Calculated properties

## SnZrS₄, ultrathin sheet, ΔL/L_0 = +2.4% along the in-plane direction orthogonal to a shortest lattice vector, other dimensions clamped
PET-MAD-S 1.6 (machine-learned potential) results
lowest zone-center optical phonon frequency (negative if imaginary): 56.08 cm⁻¹

## anti-NiAs-type NbN
PBEsol results
lowest zone-center optical phonon frequency (negative if imaginary): 176.2 cm⁻¹

## 3C-SiC [F-43m], +2.4% uniaxial strain along [001]
EDIP (force field) results
lowest zone-center optical phonon frequency (negative if imaginary): 1052 cm⁻¹

## BeZrSi [P6₃/mmc, no. 194], -1% (112̄0) biaxial strain
PET-MAD-S 1.6 (machine-learned potential) results
lowest zone-center optical phonon frequency (negative if imaginary): 184.4 cm⁻¹

## AlBN₂ [P4̄m2, no. 115], +1% (100) biaxial strain
PBE results
lowest zone-center optical phonon frequency (negative if imaginary): 422.1 cm⁻¹
ε_∞ (isotropic average): 4.862
polarization-averaged long-wavelength refractive index: 2.205

## ordered Ga₀.₂₅Al₀.₇₅N [P4̄3m, no. 215], -2% (001) biaxial strain
PBEsol results
lowest zone-center optical phonon frequency (negative if imaginary): 242.3 cm⁻¹
ε_∞ (isotropic average): 4.867

## PbSi₂Ge₃ [I4̄m2, no. 119]
MACE-MPA-0 (machine-learned potential) results
lowest zone-center optical phonon frequency (negative if imaginary): 54.07 cm⁻¹

## GeSi₁₁ [Pmm2, no. 25], uniaxial [010] strain of +2%
Tersoff (force field) results
lowest zone-center optical phonon frequency (negative if imaginary): 98.57 cm⁻¹

## WC-type MoP, -2.25% (0001) biaxial strain
CHGNet 0.3.0 (machine-learned potential) results
lowest zone-center optical phonon frequency (negative if imaginary): 245.1 cm⁻¹

## ordered InAs₀.₂₅Sb₀.₇₅ [P4̄3m, no. 215]
PET-OMat-S (machine-learned potential) results
lowest zone-center optical phonon frequency (negative if imaginary): 34.68 cm⁻¹

## AlNiCuAg [F4̄3m, no. 216]
PBEsol results
lowest zone-center optical phonon frequency (negative if imaginary): 148.0 cm⁻¹

## Al₂CdSe₂Te₂ [C2, no. 5]
SevenNet-0 (machine-learned potential) results
lowest zone-center optical phonon frequency (negative if imaginary): 51.96 cm⁻¹

## AuPd₂ [Immm, no. 71]
PET-MAD-S 1.6 (machine-learned potential) results
lowest zone-center optical phonon frequency (negative if imaginary): 104.4 cm⁻¹

## GaTe, ultrathin sheet
PBE+D4 results
lowest zone-center optical phonon frequency (negative if imaginary): 41.51 cm⁻¹

## WMo [R-3m], at 3 GPa
PBEsol results
lowest zone-center optical phonon frequency (negative if imaginary): 136.3 cm⁻¹

## InSc₂N₃ [P3̄m1, no. 164], +1% (101̄0) biaxial strain
r2SCAN results
lowest zone-center optical phonon frequency (negative if imaginary): 74.95 cm⁻¹
ε_∞ (isotropic average): 8.531
polarization-averaged long-wavelength refractive index: 2.921

## In₄P₂AsSb [P4̄m2, no. 115], at 8 gigapascals
r2SCAN results
lowest zone-center optical phonon frequency (negative if imaginary): 27.30 cm⁻¹

## V₂TiZrSi₄ [Pmm2, no. 25]
PET-OMat-S (machine-learned potential) results
lowest zone-center optical phonon frequency (negative if imaginary): 74.44 cm⁻¹

## MgBeO2 [P3m1], +1.5% uniaxial strain along [1-100]
PBEsol results
lowest zone-center optical phonon frequency (negative if imaginary): 211.3 cm⁻¹
ε_∞ (isotropic average): 3.127
polarization-averaged long-wavelength refractive index: 1.768

## CrW₇ [C2/m, no. 12]
PET-OMat-S (machine-learned potential) results
lowest zone-center optical phonon frequency (negative if imaginary): 110.8 cm⁻¹

## chalcopyrite GaAgSe₂ [I4̄2d, no. 122], -2.4% (001) biaxial strain
PBEsol results
lowest zone-center optical phonon frequency (negative if imaginary): 23.94 cm⁻¹

## TiNbS₄ [P6̄m2, no. 187]
PBE+D3(BJ) results
lowest zone-center optical phonon frequency (negative if imaginary): 26.51 cm⁻¹

## HfSSe [P2₁/m, no. 11], uniaxial [001] strain of +1.6%
PBE+D3(BJ) results
lowest zone-center optical phonon frequency (negative if imaginary): 56.59 cm⁻¹

## CuO [P63mc]
PBEsol results
lowest zone-center optical phonon frequency (negative if imaginary): 66.38 cm⁻¹